Computed values

Zr2WC2 (space group P4/mbm); HSE; V/N: 13 A^3/atom
monoclinic Pd4Cu3Sn2 (space group C2/m, No. 12); SevenNet-l3i5 (machine-learned potential); V/N: 15 A^3/atom
anti-CdI2-type Ti2O, uniaxial strain ε = -3% along [1-100]; r²SCAN; V/N: 12 A^3/atom
tetragonal Ba2ZrGeO6 (space group I4/mmm, No. 139); N12; V/N: 13 A^3/atom